Si dangling bond (backed by two Si and one Ge) with added H near the interface of nitrided SiO2 on Si0.75Ge0.25(110) strained to Si, distance from interface 1 into the Si0.75Ge0.25: 0.7 Å by HSE (remark: one site in one model) → net spin magnetic moment in charge state 0 0.00 μB
Ge_Si close to the SiO2–Si3N4 interface, site with 1 N and 3 O neighbors in amorphous SiO2, 0.9 Å away from interface 2 by HSE (remark: one site in one model) → net spin magnetic moment in charge state 0 0.00 μB, d_min of the Ge atom (bond to O, q = 0) 1.742 Å, IAO charge on the germanium atom (q = 0) 1.61 e
interstitially incorporated C close to where the Al2O3 film meets the 4H-SiC(0001) substrate, 1.7 Å into the 4H-SiC from interface 2, the C face, (000-1), of 4H-SiC against Al2O3, bonded to 2 C at charge +2, bonded to 2 C + 1 Si at charge -2 by HSE (remark: one site in one model; the defect moves or rebonds away from this site) → net spin magnetic moment in charge state -1 1 μB, nearest-neighbour distance of the C atom (C–C), q = -1 1.532 Å, IAO charge on the carbon atom (q = -1) -0.36 e, maximum on-site spin moment from Hirshfeld partitioning, on C, charge state -1 0.45 μB
Al vacancy close to the Si3N4/Al0.25Ga0.75N interface for the two polar orientations of Al0.25Ga0.75N, interface 2: N-polar Al0.25Ga0.75N(000-1) against Si3N4, site 1.4 Å into Al0.25Ga0.75N with 4 N neighbours by HSE (remark: one site in one model) → net spin magnetic moment in charge state -2 1 μB, R_min(N-N) across the vacancy (charge -2) 2.88 Å, maximum on-site spin moment from Hirshfeld partitioning, on N, charge state -2 0.67 μB
In dangling bond (backed by two P and one O) with Mg in place of the In near the interface of Al2O3 on In-terminated InP(001), 0.4 Å beneath interface 1 in InP, upper cation-terminated (001) InP–Al2O3 interface by HSE (remark: one site in one model) → net spin magnetic moment in charge state 0 0.00 μB, d_min of the Mg atom (bond to O, q = 0) 1.900 Å, IAO charge on the magnesium atom (q = 0) 1.51 e
one O atom on free-standing monolayer h-BN with a single B vacancy whose 3 rim atoms are replaced by O, where it comes down on the surface by r²SCAN+rVV10 → net spin moment 0.00 μB
O vacancy near the interface of amorphous Al2O3 on single-layer MoS2, a-Al2O3 side, 2.6 Å from interface 2, site with 3 Al nearest neighbors by HSE06+D3(BJ) (remark: one site in one model) → net spin magnetic moment in charge state +1 1 μB, R_min(Al-Al) across the vacancy (charge +1) 2.96 Å, maximum on-site spin moment from Hirshfeld partitioning, on Al, charge state +1 0.38 μB
dangling-bond Si atom (neighbours: two N, one O) exchanged for As, near the interface of Si4O5N2 on Si(001), d_int = 1.9 Å (in a-Si4O5N2, from interface #1) by HSE (remark: one site in one model) → net spin magnetic moment in charge state -1 1 μB, d_min of the As atom (bond to N, q = -1) 1.929 Å, IAO charge on the arsenic atom (q = -1) 0.73 e, maximum on-site spin moment from Hirshfeld partitioning, on As, charge state -1 0.60 μB
a Si vacancy with N in place of C beside it near the interface of SiO2 on the polar faces of 4H-SiC, 3.2 Å into the 4H-SiC from interface 1, the Si face, (0001), of 4H-SiC against SiO2 by HSE (remark: one site in one model; the defect moves or rebonds away from this site; its rebonding leaves an atom further out short of a bond) → net spin magnetic moment in charge state +2 1 μB, maximum on-site spin moment from Hirshfeld partitioning, on C, charge state +2 0.45 μB
oxygen-vacancy–nitrogen complex near the interface of an amorphous HfO2 film on amorphous Al2O3, d_int = 0.1 Å (in a-Al2O3, from interface #1) by HSE (remark: one site in one model; the defect moves or rebonds away from this site; its depth differs with its charge) → net spin magnetic moment in charge state +4 1 μB, d_min of the N atom (bond to O, q = +4) 1.303 Å, IAO charge on the nitrogen atom (q = +4) 0.15 e, maximum on-site spin moment from Hirshfeld partitioning, on N, charge state +4 0.55 μB
interstitial-type H defect near the boundary of non-crystalline La2O3 on non-crystalline SiO2, d = 1.6 Å from interface 1 into a-La2O3, first shell: 1 La / 1 O (charge +1), 3 La (charge -1) by HSE (remark: one site in one model; its depth differs with its charge) → net spin magnetic moment in charge state -1 0.00 μB, d_min of the H atom (bond to La, q = -1) 2.338 Å, IAO charge on the hydrogen atom (q = -1) -0.27 e
substitutional Zn on an Al site near the amorphous Al2O3/amorphous InGa3Zn2O8 interface, a-Al2O3 side, 2.0 Å from interface 2, site with 4 O nearest neighbors by HSE (remark: one site in one model) → net spin magnetic moment in charge state -1 0.00 μB, d_min of the Zn atom (bond to O, q = -1) 1.881 Å, IAO charge on the zinc atom (q = -1) 1.55 e
N dangling bond (backed by two Si) with O in place of the N near the interface of Si3N4 on the polar faces of GaN, depth 2.5 Å in a-Si3N4 from interface 2 with the N face (000-1) of GaN by HSE (remark: one site in one model) → net spin magnetic moment in charge state +1 1 μB, d_min of the O atom (bond to Si, q = +1) 1.607 Å, IAO charge on the oxygen atom (q = +1) -0.78 e, maximum on-site spin moment from Hirshfeld partitioning, on O, charge state +1 0.43 μB
arsenic vacancy near the interface of (110)-oriented In0.5Ga0.5As with Al2O3, 3.1 Å into the In0.5Ga0.5As from interface 1, the upper (110) face of In0.5Ga0.5As against Al2O3, site bonded to 2 Ga + 2 In by HSE (remark: one site in one model) → net spin magnetic moment in charge state +3 0.00 μB, shortest distance between neighboring atoms across the vacancy, Ga-In, charge state +3 2.92 Å
N on O's site with added H near the interface of amorphous Al2O3 on ZnO(11-20), distance from interface 1 into the ZnO: 2.3 Å by HSE (remark: one site in one model; the passivant doesn't stay bonded at the defect) → net spin magnetic moment in charge state +1 1 μB, maximum on-site spin moment from Hirshfeld partitioning, on N, charge state +1 0.75 μB
a regular Hf atom (as a self-trapping site) near the interface of HfO2/SiO2 on Si(001), 0.7 Å into the amorphous SiO2 from interface 2, the first interface of SiO2 with HfO2, at a site bonded to 5 O by HSE (remark: one site in one model) → net spin magnetic moment in charge state 0 0.00 μB
one Cl atom on a suspended h-BN monolayer with a V_B whose 3 rim atoms are O-substituted, translocation transition state by HSE06-D3(BJ) on r²SCAN+rVV10 geometries (remark: bonds of the sheet break open) → net spin moment 1 μB, calculated Eg at Γ (71-atom periodic sheet) 2.79 eV
Zn dissolved interstitially in a-Si:H with 10% H, total cell charge +2, mean over cells of the lowest-energy site by r²SCAN (remark: a learned potential made the glass; charge or spin leaves the guest in some cells) → net magnetic moment (spin) 0.0 μB
an O vacancy near the interface of amorphous ZrO2 on amorphous SiO2, 1.3 Å into the amorphous ZrO2 from interface 2, at a site bonded to 3 Zr by HSE (remark: one site in one model) → net spin magnetic moment in charge state 0 0.00 μB, R_min(Zr-Zr) across the vacancy (charge 0) 3.11 Å
substitutional Cl at a non-bridging O site bonded to one Si, near the interface of amorphous SiO2 on single-layer MoS2, d_int = 0.5 Å (in a-SiO2, from interface #1) by HSE06+D3(BJ) (remark: one site in one model) → net spin magnetic moment in charge state 0 0.00 μB, d_min of the Cl atom (bond to Si, q = 0) 2.025 Å, IAO charge on the chlorine atom (q = 0) -0.30 e
one H2O molecule on free-standing graphene with a trivacancy, dissociated and chemisorbed by r²SCAN+rVV10 (remark: bonds of the sheet break open; one such state, which may not be the lowest; the spin state depends on the k-mesh) → net spin moment 0.99 μB
V_SiH_3 complex near the SiO2/Si(001) interface (model 2), distance from interface 1 into the Si: 2.7 Å by HSE (remark: one site in one model) → net spin magnetic moment in charge state 0 1 μB, maximum on-site spin moment from Hirshfeld partitioning, on Si, charge state 0 0.44 μB
O-deficient site (V_O) with 2 H added, close to the a-SiO2/a-InGaZnO4 interface, d_int = 5.6 Å (in a-SiO2, from interface #2) by HSE (remark: one site in one model) → net spin magnetic moment in charge state 0 0.00 μB
oxygen-vacancy–chlorine complex near the interface of an amorphous HfO2 film on amorphous SiO2, d_int = 5.5 Å (in a-HfO2, from interface #1) by HSE (remark: one site in one model; its depth differs with its charge) → net spin magnetic moment in charge state -1 0.00 μB, d_min of the Cl atom (bond to Hf, q = -1) 2.689 Å, IAO charge on the chlorine atom (q = -1) -0.28 e
an O vacancy with added H near the interface of amorphous Al2O3 on amorphous SiO2, 2.1 Å into the amorphous Al2O3 from interface 1 by HSE (remark: one site in one model) → net spin magnetic moment in charge state 0 1 μB, d_min of the H atom (bond to Al, q = 0) 1.720 Å, IAO charge on the hydrogen atom (q = 0) -0.25 e, maximum on-site spin moment from Hirshfeld partitioning, on Al, charge state 0 0.40 μB
interstitial H near the interface of pseudomorphic Ge on Si(001), 7.3 Å into the Ge from interface 1, bonded to 2 Ge at charge +1, bonded to 1 Ge at charge -1 by HSE (remark: one site in one model) → net spin magnetic moment in charge state -1 0.00 μB, d_min of the H atom (bond to Ge, q = -1) 1.692 Å, IAO charge on the hydrogen atom (q = -1) -0.19 e
V_N–H complex near the Si(001)/Si3N4 interface, d_int = 2.1 Å (in a-Si3N4, from interface #1) by HSE (remark: one site in one model; the passivant doesn't stay bonded at the defect; the defect moves or rebonds away from this site) → net spin magnetic moment in charge state +2 0.00 μB, d_min of the H atom (bond to N, q = +2) 1.025 Å, IAO charge on the hydrogen atom (q = +2) 0.35 e
interstitial O near the interface of Hf0.5Zr0.5O2/SiO2 on Si(001), 1.9 Å into the amorphous Hf0.5Zr0.5O2 from interface 2, the first interface of SiO2 with Hf0.5Zr0.5O2, bonded to 2 Hf + 1 O at charge 0, bonded to 2 Hf + 1 Zr at charge -2 by HSE (remark: one site in one model) → net spin magnetic moment in charge state 0 0.00 μB, nearest-neighbour distance of the O atom (O–O), q = 0 1.452 Å, IAO charge on the oxygen atom (q = 0) -0.42 e
oxygen-vacancy–fluorine complex near the interface of an amorphous ZrO2 film on amorphous Al2O3, d_int = 1.8 Å (in a-ZrO2, from interface #1) by HSE (remark: one site in one model) → net spin magnetic moment in charge state +1 0.00 μB, d_min of the F atom (bond to Zr, q = +1) 2.129 Å, IAO charge on the fluorine atom (q = +1) -0.54 e
dangling bond on a Ge atom back-bonded to three Ge atoms, with Cl added, near the interface between HfO2 and Ge(001), 0.4 Å below the upper HfO2/Ge(001) interface (interface 1), in the Ge by HSE (remark: one site in one model) → net spin magnetic moment in charge state 0 0.00 μB, d_min of the Cl atom (bond to Ge, q = 0) 2.198 Å, IAO charge on the chlorine atom (q = 0) -0.23 e
an O vacancy with 2 N in place of 2 O beside it near the interface of amorphous Al2O3 on amorphous InGaZnO4, 0.6 Å into the amorphous Al2O3 from interface 1 by HSE (remark: one site in one model; involves a charge at which two N have bonded as N2 or its anion; the defect moves or rebonds away from this site) → net spin magnetic moment in charge state +5 1 μB, maximum on-site spin moment from Hirshfeld partitioning, on N, charge state +5 0.42 μB
interstitial O near the interface of amorphous HfO2 on amorphous InGaZn4O7, 0.1 Å into the amorphous HfO2 from interface 2, bonded to 1 O at charge +2, bonded to 2 Hf + 1 In at charge -2 by HSE (remark: one site in one model; the defect moves or rebonds away from this site) → net spin magnetic moment in charge state -2 0.00 μB, d_min of the O atom (bond to Hf, q = -2) 2.016 Å, IAO charge on the oxygen atom (q = -2) -0.79 e